Simulation summary

At the r2SCAN+rVV10 level, a loss peak (mostly the scissor of NH2 bonded to Si) in the infrared difference spectrum (after less before, reacting groups only, field normal to the surface, 20 cm-1 line width) of the step N-H* + SiMe3Cl → N-SiMe3* + HCl on β-Si3N4(0001) (NH2: 6.0 nm⁻², NH: 6.0 nm⁻²) (in-plane cell area of 1.5 nm²) (remark: not checked against measurements; the product may have lower forms) shows an IR band strength lost per cell, taken as that of one line with the same peak amplitude of 43 km/mol.

According to r2SCAN+rVV10, a loss peak (mostly the Si-H stretch of SiH bonded to Ge and two Si) in the infrared difference spectrum (after less before, reacting groups only, field normal to the surface, 20 cm-1 line width) of the step H* + Cl* → HCl(g) (at the two atoms of one dimer (Si-H and Ge-Cl)) on otherwise clean Si(001)-(2×1) surface (in-plane cell area of 2.4 nm²) (remark: not checked against measurements; this method's intensities are noisy on Si and Ge, and weak ones by twofold or more; the product may have lower forms) has an IR band strength lost per cell, taken as that of one line with the same peak amplitude of 11 km/mol.